GGA-PBE run on bcc Fe (Im-3m), (001) surface, 12.5 Å thick layer (remark: doubtful: it includes the strain energy of another functional's geometry) finished: surface energy σ = 2.8 J/m^2 [lab value: Fe (δ, Im-3m): mean surface energy 1.91 J/m² (at melting point, in argon, zero creep)]
GGA-PBEsol run on Ca2SbBr (P-6m2), (11-20) surface, 7.9 Å film finished: surface energy σ = 0.3 J/m^2
rigid-ion Morse (force field) run on TiO2 (Pnma), (001) surface, 13.5 Å thick layer (remark: doubtful) finished: surface energy σ = 0.8 J/m^2 [lab value: TiO2 (rutile, P42/mnm): mean surface energy 2.2 J/m² (calorimetry)]
GGA-PBE run on WMoN2 (P3m1), (11-20) surface, 4.4 Å thick layer finished: surface energy σ = 1.3 J/m^2